DFT results

We ran r²SCAN on a Rh-on-Ga substitution in zinc-blende GaAs (total spin moment of 1 μB in the +1 charge state and 2 μB in the 0 charge state) (remark: the spin is unsure; this method missed its lab check) and found that its transition level ε(+/0) measured from the VBM is 0.32 eV and its transition level ε(+/0) measured down from the CBM is 0.64 eV.

When Rh on Zr's site in HfZrO4 in P21 (an ordered alloy, with the pure elements as reservoirs) is calculated with HSE (remark: not converged with the cell's size; a hybrid suits this metal reservoir poorly; not checked against measurements), the defect formation energy of the +3 charge state for EF at the valence band edge is 7.96 eV.

We ran harmonic transition-state theory on RPBE//rev-vdW-DF2 on the reaction Co(tmeda)Cl2* → Co(CH3N(CH3)CH2CHN(CH3)CH3)Cl2* + H* on Co/Si-terminated CoSi2(110) (tmeda: tetramethylethylenediamine) (remark: a much lower path may exist; further bonds break past the saddle) and found that its log10(kf/s⁻¹) at 200 °C is 8.2, its log10(kf/s⁻¹) at 300 °C is 9.4, its log10(kf/s⁻¹) at 400 °C is 10.2, its log10 of the reverse rate coefficient in s⁻¹ per surface site at 300 °C, for unit coverages of the reacting species is 11.6 and its log10 of the reactive sticking probability at 300 °C is -10.8.

We ran r²SCAN+rVV10 on the reaction N-H* + MoO2Cl2 → N-MoO2Cl* + HCl (first ligand exchange) on θ-phase TaN(0001) with one monolayer of NH occupying the lattice sites of the next N layer (cell cross-section 0.89 nm² parallel to the surface) (remark: its electronic state is in doubt) and found that its Mo–N distance for the bond formed in the reaction, in the product is 1.87 angstrom.

When a Pd-on-Hf substitution in baddeleyite-type HfO2 (charge +1, spin 1/2, about C1 symmetry, nucleus: Hf with 7 O at 2.04 to 2.26 Å, 4.73 Å from the atom with the most spin) is calculated with DD-PBE0 on HSE06 geometries (remark: hardly checked against measurements for such a metal; the isotropic part lacks core polarization), the isotropic component of the ¹⁷⁷Hf hyperfine tensor is 0.34 MHz and the dipolar ¹⁷⁷Hf hyperfine coupling constant T (A∥ = a_iso + 2T) is 0.59 MHz.

When a surface O atom (bonded to 5 La; 3.3 Å below the adsorbate-free surface's top heavy atom) beside reacted HCOOH (split into CHO2 (on La) and H (on O)) on La2O3(0001) (hexagonal, hydroxylated, 10.0 OH/nm²) (surface coverage 0.83 nm⁻²) is calculated with r²SCAN ΔSCF on r²SCAN+rVV10 geometries (remark: its lab check passed, but had no case like this; one of several forms of this termination; the surface is metastable, as it has a lower form; the substrate's O line converged slowly; other products may be lower), the O 1s XPS shift due to initial-state effects, measured from the substrate's own peak is -0.11 eV.

When F-43m GaP with [Si_Ga] = 1.5×10²¹ cm⁻³ (6.25% of Ga sites) (without spin-orbit coupling, periodic arrangement of neutral dopant atoms, undoped bulk r2SCAN cell dimensions) is calculated with LAK on r²SCAN geometries (remark: not checked against measurements), the ratio of doped to pristine band group velocity at the Fermi level, with supercell folding corrected for is 0.98, the unfolded spectral weight at the Fermi level is 88 %, the Si band character at EF is 7.1 % and the contribution of the replaced host atom to the band at the Fermi surface before doping is 3.8 %.

We ran PBEsol on HSE06 geometries on F on O's site next to F on O's site in θ-Al2O3 in C2/m (charge -1, spin 1/2, on the O site with 3 Al at a mean 1.83 Å and the O site with 3 Al at a mean 1.79 Å, about C1 symmetry, nucleus: F with 2 Al at 1.81 to 1.82 Å, part of the defect, 3.0 Å from the atom with the most spin) and found that its ∫(ρ↑ − ρ↓) dV over the atom's Voronoi cell is 0.012 electrons.

When O atoms randomly occupying interstitial sites in Mo3Al intermetallic in Pm-3n (12.0 for every 100 atomic sites of the perfect crystal) is calculated with GGA-PBEsol, the typical spacing from one oxygen atom to the closest other oxygen atom is 2.88 angstrom, the typical separation of O from its nearest Al neighbour is 1.80 angstrom, the typical separation of O from its nearest Mo neighbour is 2.01 angstrom, the typical spacing from one aluminum atom to the closest other aluminum atom is 4.10 angstrom, the typical separation of Al from its nearest Mo neighbour is 2.65 angstrom and the typical spacing from one molybdenum atom to the closest other molybdenum atom is 2.46 angstrom.

We ran HSE on a Hf-on-Al substitution in GaAl3P4 (gallium aluminum phosphide) in P-43m (alloy with ordered site occupancies) (remark: a further charge may be stable; this method missed its lab check) and found that its upper limit of the stable charge-state range is 1 e and its minimum stable charge state is 0.00 e.

We ran DD-PBE0 on H_i in a-In-W-O (In:W = 5:1) (averaged over samples) (remark: a learned potential made the glass; the activation energy is too high, to judge by measurements on In-Ga-Zn oxides) and found that its long-range Em from the lowest-energy site in the +1 charge state is 1.40 eV.

We ran r²SCAN on the complex formed by a missing O atom and a B-on-Be substitution in wurtzite BeO in P6_3mc (defect charge of +1) (remark: such values missed their lab check, which had only other elements; functionals differ on Be's initial-state shifts) and found that its initial-state chemical shift of the Be 1s binding energy with respect to the defect-free host, averaged over 3 atoms located 2.1 Å from the center of the defect is 0.96 eV and its initial-state chemical shift of the Be 1s binding energy with respect to the defect-free host, averaged over 2 atoms located 3.4 Å from the center of the defect is 0.76 eV.

When an O atom (bonded to 1 In and 2 Ga; 3.59 Å from the defect) at interstitial H (charge -1; as a hydroxyl; nearest metals Ga at 2.3 Å, Ga at 2.4 Å, Ga at 2.6 Å, Ga at 3.0 Å and In at 3.3 Å) in amorphous oxide of In and Ga in the atomic ratio 1:2 is calculated with HSE06 on r²SCAN geometries (remark: such values missed their lab check; a learned potential made the glass; metals trap two of the electrons, and in HSE06 such forms are almost never as stable as charge +1), the NQCC C_Q for ¹⁷O is 5.74 MHz.

When the decomposition of HfNI3* into HfI3* and N* over Hf/N-terminated HfN(100) is calculated with optB88-vdW//rev-vdW-DF2 (remark: the same calculation in rev-vdW-DF2 missed its lab check; further bonds break past the saddle), the ETS − EIS, with the adsorbed reactant as initial state is 3.25 eV.

We ran RPBE on r²SCAN+rVV10 geometries on a ferroelectric Pca2_1 HfO2(001) film sandwiched between Ru(0001) electrodes under short-circuit conditions (8 cation planes thick, hcp Ru strained to fit the film, abrupt single-domain model, polarization counted from cubic fluorite, polarized from bottom to top, with one O moved from the film's outermost layer into the electrode at the top interface, one per 79 Å², neutral cell) (remark: the same calculation in r2SCAN+rVV10 missed its lab check; the electrode is strained by up to 6.4%) and found that its net energy of relocating that O atom into the electrode is 4.17 eV.

When inward diffusive transport of boron at the stepped (211)-oriented Ir surface (1.4 B atoms per nm², from the lowest-energy adsorption site to the lowest-energy subsurface site at depth ≤ 2.15 Å) is calculated with BEEF-vdW on rescaled rev-vdW-DF2 geometries (remark: not checked against measurements; the saddle leads to a state with a displaced host atom), the energy barrier for the entire pathway, neglecting zero-point vibrational energy is 1.65 eV.

We ran harmonic transition-state theory on optB88-vdW//rev-vdW-DF2 on the reaction Co(CH3CH(CH2)CH3)(tmeda)Cl* → Co(tmeda)Cl* + CH3CH(CH2)CH3* on Al/Co-terminated CoAl(110) (tmeda: tetramethylethylenediamine) (remark: the same calculation in rev-vdW-DF2 missed its lab check on barriers; no saddle was found on the path; further bonds break past the saddle) and found that its log10 of the reverse rate coefficient in s⁻¹ per surface site at 300 °C, for unit coverages of the reacting species is 7.4.

We ran PBEsol on HSE06 geometries on B on N's site next to B on N's site in h-BN in P63/mmc (at the measured lattice, charge +1, spin 1/2, about Cs symmetry, nucleus: N with 3 B at 1.40 to 1.42 Å, 2.51 Å from the atom with the most spin) and found that its isotropic ¹⁴N hfcc is 1.61 MHz, its dipolar hyperfine coupling T of ¹⁴N (A∥ = A_iso + 2T) is 4.71 MHz, its ¹⁴N NQCC is 1.69 MHz and its ∫(ρ↑ − ρ↓) dV over the atom's Voronoi cell is 0.088 electrons.

We ran LAK on r²SCAN geometries on an O atom (bonded to 1 In and 3 Zn; to 2 In and 3 Zn without the defect; 2.86 Å from the defect) at an O vacancy holding one H (charge -1; as H on metal; the missing O was bonded to 4 Zn; nearest metals Zn at 1.7 Å, Zn at 1.8 Å, Zn at 1.9 Å, Zn at 2.1 Å and Zn at 3.2 Å) in amorphous In-Zn oxide (In:Zn = 1:5) (remark: such values missed their lab check; a learned potential made the glass; it may ionize in a larger cell; metals trap two of the electrons, and in HSE06 such forms are almost never as stable as charge +1) and found that its NQCC C_Q for ¹⁷O is -1.84 MHz.

We ran harmonic transition-state theory on r²SCAN+rVV10//rev-vdW-DF2 on the reaction SiH2I2* → SiH2I* + I* on Ni/Si-terminated NiSi(111) precovered with 1.9 dmap per nm² (1.54 nm² cell, dmap: 1-dimethylamino-2-propoxide) (remark: the same calculation in rev-vdW-DF2 missed its lab check on clean surfaces' barriers; the layer has a lower arrangement that the search missed) and found that its log10(kf/s⁻¹) at 200 °C is 9.4, its log10(kf/s⁻¹) at 300 °C is 9.9, its log10(kf/s⁻¹) at 400 °C is 10.3, its log10 of the reverse rate coefficient in s⁻¹ per surface site at 300 °C, for unit coverages of the reacting species is -2.5 and its log10(reaction probability per collision from the gas) at 300 °C, site blocking by the layer ignored is 0.0.

When the complex formed by the O interstitial and a Hf-on-Si substitution in beta-Si3N4 (charge -1, spin 1/2, about C1 symmetry, nucleus: N with 3 Si at 1.71 to 1.72 Å, 4.31 Å from the atom with the most spin) is calculated with HSE (remark: this charge is never the stable one), the p-projected spin magnetization within the atom's PAW sphere is 0.010 electrons.

We ran PBEsol on r²SCAN geometries on a Ru-on-Nb substitution in NbAl3 intermetallic in I4/mmm (chemical-potential range limited by precipitation of the pure elements or by vacancies forming spontaneously, without other compounds as competing phases) (remark: not checked against measurements) and found that its solution energy of Ru under Nb-rich conditions, relative to bulk Ru is 0.64 eV and its solution energy of Ru under Al-rich conditions, relative to bulk Ru is -1.05 eV.

When the removal of one surface atom as CuCl(g) on previously adsorbate-free (111) face of Cu2O loaded with 14.5 HCl per square nanometer (simulation cell with a 1.24 nm² cross-section parallel to the surface) is calculated with r²SCAN+rVV10 (remark: not checked against measurements; a rebuilt layer, which a real surface needn't reach; an upper bound), the energy cost of removal at the easiest site found, with any ligands abstracted from the surface is 2.72 eV.

When the gas-phase ligand exchange Al(CH3CH(CH3)O)(CH3)2 + GeH4 → AlH(CH3CH(CH3)O)(CH3) + GeH3CH3 is calculated with ωB97M-V//ωB97X-D3(BJ) (remark: not checked against measurements), the ΔH‡(298 K) relative to separated reactants on the singlet surface is 128.8 kJ/mol.